DFT results

With PBEsol+SOC, we obtain for the LaPd2Ge2(100) surface [I4/mmm] (slab thickness = 8.8 Å) a work function of 4.06 eV.
With rSCAN, we obtain for C15 TaCo2 [Fd-3m] a density of states within about 0.4 eV of the Fermi level of 1.002 states/eV per atom, a spin polarisation near the Fermi level of 1.37 % and a largest spin moment on one atom of 1.402 μB.